formula, space group, functional, mass density [g cm⁻³], nearest-neighbor distance averaged over all atoms [Å], cell parameter a [Å], cell parameter along the b axis [Å], c lattice constant [Å], Pd-site bond length averaged over the 12 nearest neighbours [Å]
orthorhombic CoNi2Pd, Cmmm, DFT-PBE, 9.654, 2.577, 5.159, 7.251, 2.600, 2.581